DFT results

compound & space group & method & E$_f$ [eV per atom] \\
\hline
tetragonal Co$_7$Al$_6$ & I4/mmm & GGA-PBEsol & -0.5 \\
SrCr3Ga5 & Pnma & r²SCAN & -0.2 \\
monoclinic Y$_2$CuHfO$_6$ & P2$_1$/c & r²SCAN & -3.2 \\
hexagonal ZnNi$_3$O$_4$ & P6$_3$/mmc & r²SCAN+U & -1.2 \\
monoclinic VN$_2$O$_7$ & P2$_1$/c & r²SCAN+U+rVV10 & -0.9 \\
orthorhombic ordered Ba$_4$Mg$_{0.5}$Cd$_{0.5}$ScRuMoO$_{12}$ & Pmm2 & r²SCAN+U+rVV10 & -2.8 \\
L12 Ni3Pt & Pm-3m & r²SCAN & -0.1 \\